r2SCAN predicts that monoclinic Mn2Zr3S8 (space group C2/m) has a valence-band separation Ev1 − Ev2 within the VBM spin channel of 0.47 eV.
r2SCAN+rVV10 gives trigonal NaScPuCl6 (space group P-31c) a valence-band separation Ev1 − Ev2 within the VBM spin channel of 0.00 eV.
r2SCAN+rVV10 gives cubic Rb4Pa3US12 (space group Im-3m) a valence-band separation Ev1 − Ev2 within the VBM spin channel of 0.00 eV.
r2SCAN+U+rVV10 gives cubic Cs2TlMoCl6 (space group Fm-3m) a valence-band separation Ev1 − Ev2 within the VBM spin channel of 0.00 eV.
r2SCAN predicts that tetragonal BaEuCu2S2F2 (space group P4mm) has a valence-band separation Ev1 − Ev2 within the VBM spin channel of 0.00 eV and a separation of the valence-band edges of the two spin channels of 1.54 eV.
r2SCAN predicts that orthorhombic MgAlCrS4 (space group Imma) has a valence-band separation Ev1 − Ev2 within the VBM spin channel of 0.00 eV.
r2SCAN gives Ca4MnN4 (space group P-1) a valence-band separation Ev1 − Ev2 within the VBM spin channel of 0.00 eV.
r2SCAN+U predicts that monoclinic Sr2FeTaO6 (space group P21/c) has a valence-band separation Ev1 − Ev2 within the VBM spin channel of 0.00 eV.
r2SCAN+U predicts that monoclinic Ca4Fe3CrO10 (space group P21/c) has a valence-band separation Ev1 − Ev2 within the VBM spin channel of 0.40 eV.
r2SCAN predicts that monoclinic VMo2S4 (space group C2/c) has a valence-band separation Ev1 − Ev2 within the VBM spin channel of 0.01 eV.
r2SCAN+rVV10 predicts that monoclinic AgTeO4 (space group P2/m) has a valence-band separation Ev1 − Ev2 within the VBM spin channel of 0.20 eV.
r2SCAN+U predicts that CaMg6MnO8 (space group P4/mmm) has a valence-band separation Ev1 − Ev2 within the VBM spin channel of 0.41 eV.